Simulation summary

Si (Fd-3m), Bi on Si's site at the perfect screw dislocation, Burgers vector 1/2⟨110⟩, line along ⟨110⟩, core structure: glide set, reconstructed with a double period, one defect per 15.4 Å of line by r2SCAN meta-GGA → shortest interatomic distance to Bi at the core in charge state +1 2.63 Å, Loewdin partial charge of the bismuth atom at the dislocation core, for overall defect charge +1 0.27 e, distance from the dislocation core center to the most stable site, q = +1 2.8 Å, ΔV/V (Voronoi) of its most favorable site in the clean core (q = +1) 4.8 %